G₀W₀@r²SCAN run on Li4ZrO4 (space group Cmcm) finished: calculated E_g,dir − E_g (G0W0, no excitonic effects) = 0.24 eV
G₀W₀@r²SCAN run on Rb2NaZn2H5C4O14 (space group P21/c) finished: calculated E_g,dir − E_g (G0W0, no excitonic effects) = 0.00 eV
G₀W₀@r²SCAN run on LiAlO2 (space group I41/amd) finished: calculated E_g,dir − E_g (G0W0, no excitonic effects) = 0.23 eV
G₀W₀@r²SCAN run on Sr2ScSbO6 (space group P21/c) finished: calculated E_g,dir − E_g (G0W0, no excitonic effects) = 0.00 eV
G₀W₀@r²SCAN run on GeSi2O6 (space group C2/c) finished: calculated E_g,dir − E_g (G0W0, no excitonic effects) = 0.23 eV
G₀W₀@r²SCAN run on Mg2ZnO3 (space group P-3m1) finished: calculated E_g,dir − E_g (G0W0, no excitonic effects) = 0.12 eV
G₀W₀@r²SCAN run on Ba2NF (space group R-3m) finished: calculated E_g,dir − E_g (G0W0, no excitonic effects) = 0.00 eV
G₀W₀@r²SCAN run on TeSO4 (space group Cc) finished: calculated E_g,dir − E_g (G0W0, no excitonic effects) = 0.34 eV
G₀W₀@r²SCAN run on beta-ZnMoO4 finished: calculated E_g,dir − E_g (G0W0, no excitonic effects) = 0.03 eV
G₀W₀@r²SCAN run on Ge(TeO3)2 (space group P21/c) finished: calculated E_g,dir − E_g (G0W0, no excitonic effects) = 0.05 eV
G₀W₀@r²SCAN run on Ba3AsP2 (space group P-62m) finished: calculated E_g,dir − E_g (G0W0, no excitonic effects) = 0.05 eV
G₀W₀@r²SCAN run on Na2Ti3O7-type Li2Ti3O7 finished: calculated E_g,dir − E_g (G0W0, no excitonic effects) = 0.06 eV
G₀W₀@r²SCAN run on Ba3Sr4O7 (space group R-3m) finished: calculated E_g,dir − E_g (G0W0, no excitonic effects) = 0.00 eV
G₀W₀@r²SCAN run on MgCd2Se3 (space group Imm2) finished: calculated E_g,dir − E_g (G0W0, no excitonic effects) = 0.00 eV
G₀W₀@r²SCAN run on Sc2Te5O13 (space group P-1) finished: calculated E_g,dir − E_g (G0W0, no excitonic effects) = 0.21 eV
G₀W₀@r²SCAN run on CuAu-ordered Ga2AsP finished: calculated E_g,dir − E_g (G0W0, no excitonic effects) = 0.04 eV
G₀W₀@r²SCAN run on MgAl2GeN4 (space group I-42m) finished: calculated E_g,dir − E_g (G0W0, no excitonic effects) = 0.00 eV
G₀W₀@r²SCAN run on Ga2GeO5 (space group Pnnm) finished: calculated E_g,dir − E_g (G0W0, no excitonic effects) = 0.00 eV
G₀W₀@r²SCAN run on InAl2N3 (space group Cmc21) finished: calculated E_g,dir − E_g (G0W0, no excitonic effects) = 0.00 eV
G₀W₀@r²SCAN run on BaInAlTe4 (space group I222) finished: calculated E_g,dir − E_g (G0W0, no excitonic effects) = 0.21 eV
G₀W₀@r²SCAN run on TiGeO4 (space group Cmmm) finished: calculated E_g,dir − E_g (G0W0, no excitonic effects) = 0.00 eV
G₀W₀@r²SCAN run on Ba6ZrO8 (space group Fm-3m) finished: calculated E_g,dir − E_g (G0W0, no excitonic effects) = 0.00 eV
G₀W₀@r²SCAN run on La4Ti3O12 (space group R-3) finished: calculated E_g,dir − E_g (G0W0, no excitonic effects) = 0.00 eV
G₀W₀@r²SCAN run on Cd3TeS2 (space group Fdd2) finished: calculated E_g,dir − E_g (G0W0, no excitonic effects) = 0.00 eV
G₀W₀@r²SCAN run on Ir3Si5 (space group P21/c) finished: calculated E_g,dir − E_g (G0W0, no excitonic effects) = 0.02 eV
G₀W₀@r²SCAN run on PbSb2O6-type SrSb2O6 finished: calculated E_g,dir − E_g (G0W0, no excitonic effects) = 0.26 eV
G₀W₀@r²SCAN run on Sm2MgPdO6 (space group P21/c) (remark: 4f levels left out) finished: calculated E_g,dir − E_g (G0W0, no excitonic effects) = 0.00 eV
G₀W₀@r²SCAN run on Mo2SeS3 (space group P3m1) finished: calculated E_g,dir − E_g (G0W0, no excitonic effects) = 0.43 eV
G₀W₀@r²SCAN run on Cd2BeO3 (space group Cmc21) finished: calculated E_g,dir − E_g (G0W0, no excitonic effects) = 0.29 eV
G₀W₀@r²SCAN run on chalcopyrite MgSiAs2 (space group I-42d) finished: calculated E_g,dir − E_g (G0W0, no excitonic effects) = 0.00 eV
G₀W₀@r²SCAN run on Li5TaO5 (space group C2/m) finished: calculated E_g,dir − E_g (G0W0, no excitonic effects) = 0.22 eV
G₀W₀@r²SCAN run on K2MoO4 (space group C2/m) finished: calculated E_g,dir − E_g (G0W0, no excitonic effects) = 0.22 eV